PBEsol ΔSCF on r2SCAN+rVV10 geometries predicts that a surface Hf atom (bonded to 6 O, and to N of the adsorbate; 0.9 Å below the adsorbate-free surface's top heavy atom; one of 3 alike) beside the adsorbed product of the step Hf(NMe2)4 → Hf(NMe2)3* + NMe2* on clean m-HfO2(-111) (surface coverage 0.76 nm⁻²) (remark: its lab check passed, but had no case like this; the product may have lower forms; less sure for a transition metal in a compound) has a core-level Hf 4f7/2 binding-energy shift (relative to the substrate's own line) of -0.04 eV. HSE06 ΔSCF on r2SCAN+rVV10 geometries predicts that a Hf atom (in F2Hf; bonded to 2 F, and to 3 O of the surface) of reacted HfF4 (split into F2Hf (on O) and 2 × F (on Si)) on dehydrated amorphous SiO2 surface exposing strained silicon atoms and bearing 1.4 free OH groups per square nanometer (surface coverage 0.69 nm⁻²) (remark: not checked against measurements; one small patch, and a learned potential made the glass; the surface is metastable, as it has a lower form; other products may be lower; less sure for a transition metal in a compound) has a core-level Hf 4f7/2 binding-energy shift (relative to Hf bonded to 4 F in gaseous HfF4) of -2.09 eV.